Calculated properties

dissociation of adsorbed CH₂F₂ into adsorbed CHF₂ and H on Rh(111) by rev-vdW-DF2 => carbon-hydrogen distance in the activated complex (bond being broken) 1.42 Å, rigid-slab imaginary frequency at the first-order saddle point, given as a positive number 732 cm^-1, q_ads(TS), net Bader charge -0.08 e, ΔE_ZPE‡ for the forward reaction -0.16 eV
isolated Cu adatom on two pseudomorphic Ni layers grown on Cu(111) by transition-state theory on r2SCAN+rVV10 with PBEsol's prefactor (remark: not checked against measurements; the added element's arrangement is assumed; only a scale, as the barrier is under 3 kT) => single-path hopping rate in the most favourable direction at 100 °C 1.6e+11 s⁻¹, single-path hopping rate in the most favourable direction at 250 °C 3.4e+11 s⁻¹, single-path hopping rate in the most favourable direction at 400 °C 5.1e+11 s⁻¹
F at the Cu/β-Si₃N₄ coincidence phase boundary, (111) plane of Cu against (0001) plane of β-Si₃N₄, areal solute density 1/0.50 nm⁻², commensurate 9:1 surface cells, θ = 0°, ε(Si₃N₄) = -0.3%, -0.3% by r2SCAN (remark: not checked against measurements; an idealized interface, with no sites tried inside the Si3N4; the conductor would break within itself first; the fracture surfaces are metastable) => free-surface segregation energy of a solute from a substitutional site in bulk Cu to the Cu fracture surface (negative if bound) -2.90 eV
Al₇GaN₈ in Cm, Sn-for-Al substitution (Sn_Al), chemically ordered alloy, 4b site, 4 N neighbors, mean bond length 1.89 Å by r2SCAN (remark: this charge state isn't settled) => QTAIM charge of the Sn atom with the defect in the +1 charge state 2.06 e, QTAIM charge of the Sn atom with the defect in the -1 charge state 1.08 e
benzotriazole adsorbed on TiN(111), with a full layer of NH in the places of the next N, coverage 1.08 × 10¹⁴ cm⁻², molecular state by r2SCAN+rVV10 (remark: an idealized termination) => shortest N-H···N hydrogen bond length, from the adsorbate's H to the acceptor 2.17 Å, maximum adsorption-induced N–H bond length change 0.018 Å
oxygen-deficient Al-doped rutile TiO₂ (2 Ti-site Al and 1 O vacancy in 8 f.u.), most stable configuration found, (101)-oriented film, -2% in-plane biaxial strain, P1 symmetry, axes of the ideal rutile cell, monodomain at 0 K and fixed strain by PBEsol (remark: the same calculation in r2SCAN+rVV10 missed its lab check; undoped rutile TiO2 comes out much too soft) => min. principal dielectric constant (static) 27.9, second-largest eigenvalue of the total (electronic + ionic) dielectric tensor 32.9, largest principal component of the total (electronic + ionic) static dielectric tensor 69.9
gas-phase dissociative ionization e⁻ + TiCl(NMe2) → Ti(NMe2)⁺ + Cl + 2 e⁻ by r2SCAN-D4//ωB97X-D3(BJ) (remark: not checked against measurements) => 0 K thermochemical threshold energy 11.04 eV
AlCl₃ on the bare (010) surface of orthorhombic NiSi (Pnma, b the shortest lattice parameter), coverage 0.89 × 10¹⁴ cm⁻², molecular state by r2SCAN+rVV10 (remark: the thin slab distorts; the surface is metastable, as it has a lower form) => net charge of the adsorbed species by Bader partitioning -0.11 e, ΔΦ 0.48 eV